1. Rb2GeI2Cl2 (I4/mmm): r2SCAN+rVV10 electrons per atom (filled shells, Rb 4p) 6.0, band centre from the valence band top (filled shells, Rb 4p) -10.68 eV, electrons per atom (filled shells, Ge 4s) 1.9, band centre from the valence band top (filled shells, Ge 4s) -6.74 eV, electrons per atom (filled shells, Ge 4p) 1.7, electrons per atom (filled shells, I 5p) 5.5
2. Co2Ni2Ir (C2/m): r²SCAN electrons per atom (filled shells, Co 3d) 7.7, band centre from the Fermi level (filled shells, Co 3d) -2.95 eV, electrons per atom (filled shells, Ni 3d) 8.8, band centre from the Fermi level (filled shells, Ni 3d) -2.37 eV, electrons per atom (filled shells, Ir 5d) 8.1, band centre from the Fermi level (filled shells, Ir 5d) -3.59 eV
3. Mg4Ag2In5 (P2/m): r²SCAN electrons per atom (filled shells, Ag 4d) 9.8, band centre from the Fermi level (filled shells, Ag 4d) -5.59 eV, electrons per atom (filled shells, In 5s) 1.4, band centre from the Fermi level (filled shells, In 5s) -5.35 eV, electrons per atom (filled shells, In 5p) 2.5, band centre from the Fermi level (filled shells, In 5p) -3.07 eV
4. C4H6O6Zn (P21/c): r2SCAN+rVV10 electrons per atom (filled shells, Zn 3d) 10, band centre from the valence band top (filled shells, Zn 3d) -3.87 eV, electrons per atom (filled shells, H 1s) 0.5, band centre from the valence band top (filled shells, H 1s) -6.40 eV, electrons per atom (filled shells, C 2p) 2.4, band centre from the valence band top (filled shells, C 2p) -4.80 eV